| Compound | System | Functional | Result |
|---|---|---|---|
| gaseous Zr(SiMe3)(NMe2)3 | - | PBE0-D3(BJ) | Zr-Si distance (centre to ligand) 2.772 Å; Zr-N distance (centre to ligand) 2.029 Å; intrinsic atomic orbital charge on the central Zr 1.16 e; Bader charge on the central Zr 2.15 e |
| gaseous Zr(SiH3)(OMe)3 | name: trimethoxo(silyl)zirconium | ωB97X-D3(BJ) | Zr-Si distance 2.736 Å; Zr-O distance (center to ligand) 1.916 Å; O-Zr-O angle 114 degrees; smallest O-Zr-Si angle 104 degrees; largest O-Zr-Si angle 105 degrees |
| gaseous Zr(SiMe3)Cl3 | - | PBE0-D3(BJ) | Zr-Si distance (centre to ligand) 2.720 Å; Zr-Cl distance (centre to ligand) 2.325 Å; intrinsic atomic orbital charge on the central Zr 1.10 e; Bader charge on the central Zr 2.02 e |
| gaseous Zr(SiCl3)Cl3⁻ | doublet, anion of: trichloro(trichlorosilyl)zirconium | ωB97X-D3(BJ) | Zr-Si distance 2.668 Å; shortest Zr-Cl distance (center to ligand) 2.390 Å; longest Zr-Cl distance (center to ligand) 2.411 Å; smallest Cl-Zr-Cl angle 109 degrees; largest Cl-Zr-Cl angle 126 degrees; smallest Cl-Zr-Si angle 98 degrees |
| gaseous Zr(SiH3)Cl3⁺ | doublet, cation of: trichloro(silyl)zirconium | ωB97X-D3(BJ) | Zr-Si distance 2.914 Å; Zr-Cl distance (center to ligand) 2.283 Å; Cl-Zr-Cl angle 119 degrees; smallest Cl-Zr-Si angle 85 degrees; largest Cl-Zr-Si angle 86 degrees |
| the gas-phase silylation ZrCl4 + SiH2Cl2 → Zr(SiHCl2)Cl3 + HCl | - | ωB97X-D3(BJ) | Zr-Si distance (new bond in the first product) 2.64 Å; Zr-Si Mayer bond order (new bond in the first product) 0.79; Hirshfeld charge on the Zr in the first product 0.49 e; H-Cl distance (new bond in the second product) 1.28 Å; H-Cl Mayer bond order (new bond in the second product) 0.99 |